First-principles data

rSCAN predicts that N4 Nb1 Ru2 Ta1 in P3m1 (using the Ti₂TaNbN₄ cell parameters) has a D(E) averaged from about 0.2 eV below to about 0.2 eV above EF of 0.483 states/eV per atom.